Calculated properties

crystal  space group  system  theory  remark  result
Ag2CdSiS4  I-42m  temperature: 300, carriers: electrons, doping: 19  DFT (r2SCAN)  -  electron drift mobility along the second-best axis at T = 300 K from AMSET 159 cm²/Vs; relative contribution of polar optical phonons to electron scattering in the pure crystal at 300 K 90 %; Fröhlich scattering rate for electrons in the pristine material at 300 K 45.5 per ps; μ_n from AMSET at 300 K and 10¹⁹ electrons/cm³ 179 cm²/Vs; AMSET n-type conductivity at 300 K for n = 10¹⁹ cm⁻³ 286 S/cm; maximum n-type power factor along the best axis at 300 K (AMSET) 5.6 μW/(cm K²)
trigonal CdBiAs  P3m1  (112̄0) facet  r2SCAN+rVV10  perhaps lowered by a distortion  surface formation energy 0.5 J/m2
cubic PrEuPd₄  F4̄3m  (2 1 0) facet  DFT (r2SCAN)  -  surface formation energy 1.3 J/m2
orthorhombic WTe₂  Pmn2₁  -  r2SCAN+D4  -  magnetic moment 0.0 μB per atom
tetragonal garnet CaGeO₃  -  -  DFT (r2SCAN)  -  magnetic moment 0.0 μB per atom
triclinic KBa₇W₈O₃₂  P1  -  B3LYP  -  density 5.86 g/cm3; E_compound − E_competing phases 35 meV/atom
CaHfRh4Si4  P4/mmm  -  DFT (r2SCAN)  -  formation energy from the elements -1.0 eV per atom
tetragonal YB₄  P4/mbm  -  DFT (r2SCAN)  -  magnetic moment 0.0 μB per atom
rhombohedral AlS  R3m  -  DFT (r2SCAN)  -  volume per atom 23 Å3/atom
Sc3TiO6  Ia-3  -  DFT (r2SCAN)  -  orientationally averaged coefficient of linear thermal expansion α_L at 300 K from fully quasiharmonic r²SCAN calculations 7.7 ×10⁻⁶ K⁻¹; fraction of the positive contribution to thermal expansion canceled by modes with negative Grüneisen parameters at 300 K (r2SCAN) 1 %
rhombohedral Ta₂MnAl₃  R3̄m  -  DFT (r2SCAN)  -  theoretical bandgap 0.0 eV
In3AlAs4  P-43m  -  hybrid DFT (HSE06)  -  theoretical bandgap 1.0 eV
AgCuCdGeSe4  I-4  -  r2SCAN+rVV10  -  density 5.75 g/cm3; E_compound − E_competing phases 13 meV/atom; cohesive energy per atom 3.31 eV per atom
μ-phase Ta₇Ni₆  -  (0001) facet  RPBE  -  DFT (RPBE) adsorption energy for O* -2.166 eV
chalcopyrite BeSnAs₂  -  -  DFT (r2SCAN)  -  ε_∞ (r2SCAN) 11.21
ZnMoO4  P2/c  (010) surface  r2SCAN+rVV10  -  ionization potential 7.4 eV
tetragonal CePd₂Ga₂  P4/nmm  -  DFT (r2SCAN)  the magnetic order is undecided  magnetic moment 0.2 μB per atom
FeCo2B  Pnma  -  the RPA on formation and cohesion (on r2SCAN's orbitals)  -  cohesive energy E_coh from ACFDT-RPA 4.74 eV per atom
hexagonal LiPt₃B  P6̄2m  -  DFT (PBEsol)  -  density 14.74 g/cm3; E_compound − E_competing phases -50 meV/atom; electronic density of states at the Fermi level N(E_F) 0.34 per eV per atom
orthorhombic SmCrO₃  -  -  hybrid DFT (HSE06)  4f levels left out  theoretical bandgap 4.4 eV
BaSrBiInO6  F-43m  -  B3LYP  -  magnetic moment 0.0 μB per atom
PaScTc2  Fm-3m  (331) surface  r2SCAN+rVV10  -  work function φ 3.5 eV
orthorhombic Gd₃AlO₆  Cmc2₁  -  DFT (r2SCAN)  -  lowest Γ-point optical vibrational wavenumber 73 cm⁻¹
Ni2V4O9  P-1  -  r2SCAN+U  -  density 5.18 g/cm3; E_compound − E_competing phases 21 meV/atom